Simulation summary

A surface Mo atom (bonded to 10 Mo, and to 2 C of the adsorbate; 0.1 Å above the adsorbate-free surface's top heavy atom) beside intact adsorbed RuCp2 on clean (110) surface of molybdenum (coverage 0.89 per nm²) was studied in PBEsol ΔSCF on r²SCAN+rVV10 geometries (remark: its lab check passed, but had no case like this; partly dissociated, with a bond stretched by over 18%), where its Mo 3d5/2 binding energy (referenced to the Fermi level, calibrated to one measured line) equals 227.80 eV and its ΔBE(Mo 3d5/2) vs. the substrate peak equals -0.09 eV.